| Crystal | Symmetry | Case | Theory | Remark | Lowest optical-branch frequency at the BZ center (negative for an imaginary mode) [cm^-1] |
|---|---|---|---|---|---|
| CoMn7 | Fm-3m, no. 225 | using the CoNi7 cell parameters | HSE06 | doubtful | 134.6 |
| La6In2NO | Fm-3m, no. 225 | - | r2SCAN | - | 49.61 |